DFT results

DFT (PBE) run on Ba2MnHgS4 (P4/mmm), collinear AFM, moments changing sign from one (100) plane to the next finished: volume = 29.9 Å³ per atom
DFT (PBE) run on LuScO3 (P3m1) (remark: doubtful: the cell is unstable against strain in DFT) finished: elastic constant C11 = 252.9 GPa, elastic constant C12 = 151.6 GPa, elastic constant C13 = 101.7 GPa, elastic constant C33 = 167.2 GPa, elastic constant C44 = 74.87 GPa
optB88-vdW run on h-BN finished: lowest optical phonon at the zone centre (negative if imaginary) = 27.84 cm⁻¹
vdW-DF-C09 run on Sr2HfSnO6 (P4/mmm) finished: theoretical band gap = 2.53 eV
r2SCAN meta-GGA run on YPb2NbO6 (P4/mmm) finished: volume = 14.7 Å³ per atom
DFT-LDA run on Hg2SeTe (R3m) finished: volume = 31.0 Å³ per atom
EAM (force field) run on Fe6Co6PtNi (P4mm) finished: volume = 11.5 Å³ per atom
HSE06 hybrid DFT run on Be2PI (P3m1) finished: theoretical band gap = 2.32 eV
DFT (PBE) run on V3Fe2Ir (Pmma) finished: net magnetic moment = 0.00 μB per atom
r2SCAN+D3(BJ) run on TaAsI (P-6m2), on the lattice of TaPI finished: density of states within about 0.4 eV of the Fermi level = 0.656 states/eV per atom
PET-OMAD-S (machine-learned potential) run on In3GaAs2Bi2 (R3m) finished: elastic constant C44 = 16.51 GPa
DFT (PBEsol) run on Pd (I4/mmm) finished: density of states within about 0.2 eV of the Fermi level = 1.499 states/eV per atom, mean Fermi velocity = 4.239 10⁵ m/s, energy relative to the hcp structure = 13.58 meV/atom